DFT results

Task: estimate the r2SCAN meta-GGA result for MgHfTa (#67).
Answer: small-sphere absorption in water over the 400–700 nm range 16 μm²/μm³ and small-sphere absorption in water over the 700–1350 nm range 4.6 μm²/μm³

Task: estimate the r2SCAN meta-GGA result for CaYCu$_{10}$ (#47).
Answer: small-sphere absorption in water over the 400–700 nm range 27 μm²/μm³ and small-sphere absorption in water over the 700–1350 nm range 3.1 μm²/μm³

Q: What does r2SCAN meta-GGA give for Sr$_3$Ga$_3$Ge$_2$ (#63)?
A: The small-sphere absorption in water over the 400–700 nm range is 15 μm²/μm³ and the small-sphere absorption in water over the 700–1350 nm range is 5.4 μm²/μm³.

Q: What does r2SCAN meta-GGA give for Zr$_4$C$_3$N (#166)?
A: The small-sphere absorption in water over the 400–700 nm range is 12 μm²/μm³ and the small-sphere absorption in water over the 700–1350 nm range is 12 μm²/μm³.

Q: What does r2SCAN meta-GGA give for PdAu3Al2 (C2/m)?
A: The small-sphere absorption in water over the 400–700 nm range is 21 μm²/μm³ and the small-sphere absorption in water over the 700–1350 nm range is 3.4 μm²/μm³.

Q: What does r2SCAN meta-GGA give for CaSc$_3$Cu$_8$ (#156)?
A: The small-sphere absorption in water over the 400–700 nm range is 23 μm²/μm³ and the small-sphere absorption in water over the 700–1350 nm range is 5.0 μm²/μm³.

Task: estimate the r2SCAN meta-GGA result for Na2NiH5 (P4/mmm).
Answer: small-sphere absorption in water over the 400–700 nm range 39 μm²/μm³ and small-sphere absorption in water over the 700–1350 nm range 1.5 μm²/μm³

Task: estimate the r2SCAN meta-GGA result for Ba$_2$BiZnO$_6$ (#225).
Answer: small-sphere absorption in water over the 400–700 nm range 10 μm²/μm³ and small-sphere absorption in water over the 700–1350 nm range 22 μm²/μm³

Task: estimate the r2SCAN meta-GGA result for Ho3Ir3Ga8 (Immm).
Answer: small-sphere absorption in water over the 400–700 nm range 12 μm²/μm³ and small-sphere absorption in water over the 700–1350 nm range 5.6 μm²/μm³

Task: estimate the r2SCAN meta-GGA result for CuSnAs$_2$ (#122).
Answer: small-sphere absorption in water over the 400–700 nm range 15 μm²/μm³ and small-sphere absorption in water over the 700–1350 nm range 13 μm²/μm³

Task: estimate the r2SCAN meta-GGA result for Ba$_2$PdAuAl$_6$ (#166).
Answer: small-sphere absorption in water over the 400–700 nm range 13 μm²/μm³ and small-sphere absorption in water over the 700–1350 nm range 4.1 μm²/μm³

Task: estimate the r2SCAN meta-GGA result for AgInGa$_6$ (#25).
Answer: small-sphere absorption in water over the 400–700 nm range 5.0 μm²/μm³ and small-sphere absorption in water over the 700–1350 nm range 1.8 μm²/μm³

Q: What does r2SCAN+rVV10 give for Bi$_3$P (#160)?
A: The small-sphere absorption in water over the 400–700 nm range is 7.6 μm²/μm³ and the small-sphere absorption in water over the 700–1350 nm range is 2.3 μm²/μm³.

Q: What does r2SCAN meta-GGA give for Pd$_4$CuInP (#123)?
A: The small-sphere absorption in water over the 400–700 nm range is 18 μm²/μm³ and the small-sphere absorption in water over the 700–1350 nm range is 5.7 μm²/μm³.

Q: What does r2SCAN meta-GGA give for Sr$_3$Zn$_2$Al$_7$ (#166)?
A: The small-sphere absorption in water over the 400–700 nm range is 14 μm²/μm³ and the small-sphere absorption in water over the 700–1350 nm range is 3.8 μm²/μm³.

Q: What does r2SCAN meta-GGA give for La$_3$Pd$_7$As$_4$ (#12)?
A: The small-sphere absorption in water over the 400–700 nm range is 14 μm²/μm³ and the small-sphere absorption in water over the 700–1350 nm range is 5.7 μm²/μm³.

Q: What does r2SCAN meta-GGA give for Ti$_3$RhP$_2$ (#115)?
A: The small-sphere absorption in water over the 400–700 nm range is 15 μm²/μm³ and the small-sphere absorption in water over the 700–1350 nm range is 4.0 μm²/μm³.

Q: What does r2SCAN meta-GGA give for Sr3Ag4Al2 (C2/m)?
A: The small-sphere absorption in water over the 400–700 nm range is 30 μm²/μm³ and the small-sphere absorption in water over the 700–1350 nm range is 5.5 μm²/μm³.

Q: What does r2SCAN+rVV10 give for Y$_5$TeSe$_5$ (#12)?
A: The small-sphere absorption in water over the 400–700 nm range is 9.7 μm²/μm³ and the small-sphere absorption in water over the 700–1350 nm range is 30 μm²/μm³.

Q: What does r2SCAN meta-GGA give for Gd$_3$GaN (#221)?
A: The small-sphere absorption in water over the 400–700 nm range is 16 μm²/μm³ and the small-sphere absorption in water over the 700–1350 nm range is 4.1 μm²/μm³.

Task: estimate the r2SCAN meta-GGA result for FeNi$_3$B$_2$ (#42).
Answer: small-sphere absorption in water over the 400–700 nm range 14 μm²/μm³ and small-sphere absorption in water over the 700–1350 nm range 5.3 μm²/μm³

Q: What does r2SCAN+rVV10 give for Ba$_5$Te$_4$I (#71)?
A: The small-sphere absorption in water over the 400–700 nm range is 1.3 μm²/μm³ and the small-sphere absorption in water over the 700–1350 nm range is 4.5 μm²/μm³.

Q: What does r2SCAN meta-GGA give for LaPd4CuSn2 (R-3m)?
A: The small-sphere absorption in water over the 400–700 nm range is 27 μm²/μm³ and the small-sphere absorption in water over the 700–1350 nm range is 4.5 μm²/μm³.

Task: estimate the r2SCAN meta-GGA result for HfZr$_6$Zn (#200).
Answer: small-sphere absorption in water over the 400–700 nm range 16 μm²/μm³ and small-sphere absorption in water over the 700–1350 nm range 3.6 μm²/μm³

Task: estimate the r2SCAN meta-GGA result for SrAgSn$_2$ (#63).
Answer: small-sphere absorption in water over the 400–700 nm range 19 μm²/μm³ and small-sphere absorption in water over the 700–1350 nm range 7.0 μm²/μm³

Task: estimate the r2SCAN meta-GGA result for LaAg$_2$Sn (#225).
Answer: small-sphere absorption in water over the 400–700 nm range 21 μm²/μm³ and small-sphere absorption in water over the 700–1350 nm range 5.8 μm²/μm³

Task: estimate the r2SCAN meta-GGA result for La$_3$MgPt$_2$AuIn$_2$ (#38).
Answer: small-sphere absorption in water over the 400–700 nm range 19 μm²/μm³ and small-sphere absorption in water over the 700–1350 nm range 5.1 μm²/μm³

Task: estimate the r2SCAN meta-GGA result for antiperovskite Co$_4$N.
Answer: small-sphere absorption in water over the 400–700 nm range 17 μm²/μm³ and small-sphere absorption in water over the 700–1350 nm range 5.4 μm²/μm³

Q: What does r2SCAN meta-GGA give for Y$_5$Ru$_4$Rh (#123)?
A: The small-sphere absorption in water over the 400–700 nm range is 20 μm²/μm³ and the small-sphere absorption in water over the 700–1350 nm range is 8.2 μm²/μm³.

Task: estimate the r2SCAN meta-GGA result for Hf12TiAl3 (P4/mmm).
Answer: small-sphere absorption in water over the 400–700 nm range 15 μm²/μm³ and small-sphere absorption in water over the 700–1350 nm range 4.0 μm²/μm³

Q: What does r2SCAN meta-GGA give for LaPd$_4$In$_3$ (#166)?
A: The small-sphere absorption in water over the 400–700 nm range is 29 μm²/μm³ and the small-sphere absorption in water over the 700–1350 nm range is 4.0 μm²/μm³.

Q: What does r2SCAN meta-GGA give for SrCaAu4In2 (R-3m)?
A: The small-sphere absorption in water over the 400–700 nm range is 35 μm²/μm³ and the small-sphere absorption in water over the 700–1350 nm range is 4.4 μm²/μm³.